DFT-r2SCAN predicts that the (111) surface of Mn4Al13Si4 (F-43m) (ending in Mn over 3 Al and, on the other side, ending in Al over 3 Si) has a γ_avg of 1.28 J m-2 and a mean surface stress (fxx + fyy)/2 (tension positive) of 1.7 N/m.
r2SCAN with HSE06 band edges gives F on O's site in ZnSc2O4 (Fd-3m) a (+/0) defect level above the top of the valence band of 4.85 eV and a donor ionization energy (+/0) of 0.03 eV.
DFT-r2SCAN predicts that the KSb4F13 (110) surface (I-4) (outermost layer a half layer of K, subsurface F, from the bulk band edges) has an ionization energy of 7.49 eV.
r2SCAN with HSE06 band edges predicts that F on O's site in scheelite-type LuVO4 (I41/a) has a ZPL position for hole capture by a center of charge 0 of 2.78 eV, a Franck–Condon shift for hole capture at charge 0 of 0.89 eV, an avg. phonon energy (h⁺ capture at q = 0) of 76 meV, a classical activation energy for non-radiative capture of a hole by the defect with charge 0 of 1.01 eV, a peak emission energy Eem for hole capture at charge 0 (if radiative) of 1.90 eV and a PL FWHM (300 K, hole capture, initial charge 0) of 0.64 eV.